First-principles data

* gaseous MoCl5(OSiMe3), name: pentachloro(trimethylsiloxo)molybdenum: binary-encounter-Bethe (BEB) theory on Hartree-Fock orbitals with an ωB97M-V threshold (remark: not checked against measurements) total electron ionization (EI) cross-section maximum 31.6 Å², peak position of the electron-impact ionization cross section 74 eV
* gaseous Sc(SMe)3, name: tris(methanethiolato)scandium: binary-encounter-Bethe (BEB) theory on G0W0 levels//ωB97X-D3(BJ) (remark: not checked against measurements) total electron ionization (EI) cross-section maximum 26.0 Å², peak position of the electron-impact ionization cross section 64 eV
* gaseous SnClBr, name: bromochlorotin: binary-encounter-Bethe (BEB) theory on Hartree-Fock orbitals with an ωB97M-V threshold (remark: this method missed its lab check) total electron ionization (EI) cross-section maximum 11.2 Å²
* gaseous AsH2(CF3), name: (trifluoromethyl)arsine: binary-encounter-Bethe (BEB) theory on G0W0 levels//ωB97X-D3(BJ) (remark: this method missed its lab check) total electron ionization (EI) cross-section maximum 9.16 Å²
* gaseous SiCl2Br, name: bromodichlorosilyl radical: binary-encounter-Bethe (BEB) theory on Hartree-Fock orbitals with an ωB97M-V threshold (remark: this method missed its lab check) total electron ionization (EI) cross-section maximum 12.6 Å²
* gaseous SeO2(OH)2, name: dihydroxodioxoselenium: binary-encounter-Bethe (BEB) theory on Hartree-Fock orbitals with an ωB97M-V threshold (remark: this method missed its lab check) total electron ionization (EI) cross-section maximum 8.33 Å²
* gaseous SiH2FBr, name: bromofluorosilane: binary-encounter-Bethe (BEB) theory on G0W0 levels//ωB97X-D3(BJ) (remark: this method missed its lab check) total electron ionization (EI) cross-section maximum 8.53 Å²
* gaseous InCl2(OMe), name: dichloro(methoxo)indium: binary-encounter-Bethe (BEB) theory on G0W0 levels//ωB97X-D3(BJ) (remark: this method missed its lab check) total electron ionization (EI) cross-section maximum 15.3 Å²
* gaseous CdH, name: cadmium monohydride: binary-encounter-Bethe (BEB) theory on Hartree-Fock orbitals with an ωB97M-V threshold (remark: this method missed its lab check) total electron ionization (EI) cross-section maximum 5.12 Å²
* gaseous GeMeI3, name: triiodo(methyl)germane: binary-encounter-Bethe (BEB) theory on G0W0 levels//ωB97X-D3(BJ) (remark: this method missed its lab check) total electron ionization (EI) cross-section maximum 23.2 Å²
* gaseous Sn(OAc)2, name: bis(acetato)tin: binary-encounter-Bethe (BEB) theory on Hartree-Fock orbitals with an ωB97M-V threshold (remark: this method missed its lab check) total electron ionization (EI) cross-section maximum 16.7 Å²
* gaseous TeMe, name: methyltellurium: binary-encounter-Bethe (BEB) theory on Hartree-Fock orbitals with an ωB97M-V threshold (remark: this method missed its lab check) total electron ionization (EI) cross-section maximum 8.52 Å²
* gaseous GeFI2, name: fluorodiiodogermyl radical: binary-encounter-Bethe (BEB) theory on G0W0 levels//ωB97X-D3(BJ) (remark: this method missed its lab check) total electron ionization (EI) cross-section maximum 14.9 Å²
* gaseous Be(OH), name: hydroxoberyllium: binary-encounter-Bethe (BEB) theory on Hartree-Fock orbitals with an ωB97M-V threshold (remark: this method missed its lab check) total electron ionization (EI) cross-section maximum 3.82 Å²
* gaseous Zn(CH2Ph)Cl, name: (benzyl)chlorozinc: binary-encounter-Bethe (BEB) theory on G0W0 levels//ωB97X-D3(BJ) (remark: this method missed its lab check) total electron ionization (EI) cross-section maximum 22.9 Å²
* gaseous InMe2(dmp), name: (3-dimethylaminopropyl)dimethylindium (DADI): binary-encounter-Bethe (BEB) theory on Hartree-Fock orbitals with an ωB97M-V threshold (remark: this method missed its lab check) total electron ionization (EI) cross-section maximum 25.4 Å²
* gaseous SF3Cl, name: chlorotrifluorosulfur: binary-encounter-Bethe (BEB) theory on G0W0 levels//ωB97X-D3(BJ) (remark: this method missed its lab check) total electron ionization (EI) cross-section maximum 9.34 Å²
* gaseous FeCp(SiH3)(CO)2, name: dicarbonyl(cyclopentadienyl)(silyl)iron: binary-encounter-Bethe (BEB) theory on G0W0 levels//ωB97X-D3(BJ) (remark: not checked against measurements) total electron ionization (EI) cross-section maximum 25.3 Å², peak position of the electron-impact ionization cross section 83 eV